r²SCAN run on Pb3SnS4 [Cmmm, #65], at 3 GPa finished: lattice parameter along the a axis = 8.265 angstrom, cell length b = 11.68 angstrom, c-axis length = 4.129 angstrom, ρ = 7.238 g/cm³, ⟨dNN⟩ = 2.902 angstrom, shortest S–X distance (X in the first shell) = 2.882 angstrom
r²SCAN run on Ti4CoCu3 [I4mm], -1.6% biaxial strain in the (001) plane finished: lattice parameter along the a axis = 4.241 angstrom, c-axis length = 12.20 angstrom, ρ = 6.676 g/cm³, ⟨dNN⟩ = 2.508 angstrom, shortest Co–X distance (X in the first shell) = 2.480 angstrom, maximum first-shell bond length around cobalt = 3.085 angstrom